Calculated properties

Compound & Space group & Case & Functional & Result \\
\hline
monoclinic As2Se3 & P21/c & Nb on As's site, on the 4e site with 3 Se neighbours at a mean 2.43 Å & hybrid DFT (HSE06) & nearest-neighbor Nb-Se distance (charge state +2) 2.33 Å; Δr(Nb) from the lattice site, q = +2 0.65 Å; nearest-neighbor Nb-Se distance (charge state +1) 2.43 Å; Δr(Nb) from the lattice site, q = +1 0.65 Å; nearest-neighbor Nb-Se distance (charge state 0) 2.48 Å; Δr(Nb) from the lattice site, q = 0 0.50 Å \\
ordered Mg$_{0.5}$Zn$_{0.5}$Se & P$\bar{4}$m2, tetragonal & Nb-for-Mg substitution (Nb$_{Mg}$), an ordered alloy & r²SCAN+rVV10 & nearest-neighbor Nb-Se distance (charge state 0) 2.60 Å; Δr(Nb) from the lattice site, q = 0 0.07 Å \\